Simulation summary

Tl2GeF6 (P-3m1), (11-20) surface, 11.6 Å film; DFT (LDA) (remark: doubtful: it includes the strain energy of another functional's geometry); E$_{surf}$ 0.4 J m-2